DFT results

Crystal  Space group  Case  Functional  Result
ferroelectric NbLiO3  No. 161  Ni_Nb center  hybrid DFT (HSE06)  nearest-neighbour Ni–O distance, charge state -5 2.01 Å; Ni displacement from the ideal lattice site, charge state -5 0.12 Å
rhombohedral TiBaO3  -  Ni_Ba center  DFT (r2SCAN)  nearest-neighbour Ni–O distance, charge state +2 1.80 Å; Ni displacement from the ideal lattice site, charge state +2 1.44 Å; nearest-neighbour Ni–O distance, charge state +1 1.81 Å; Ni displacement from the ideal lattice site, charge state +1 1.46 Å; nearest-neighbour Ni–O distance, charge state -1 2.02 Å; Ni displacement from the ideal lattice site, charge state -1 1.46 Å